According to HSE06-D3(BJ)//r²SCAN+rVV10 with a CCSD(T) cluster correction, the reaction B2H6(g) → BH3* + BH3(g) (dissociative adsorption) at the two atoms of one dimer (bare Si and bare Si) on otherwise Cl-passivated Si(001)-2×1 surface (in-plane supercell area 2.36 nm²) (remark: not checked against measurements) has an energy of adsorption before reaction, with negative values for bound states of -0.40 eV and a reaction energy from separated reactants to separated products of -0.16 eV.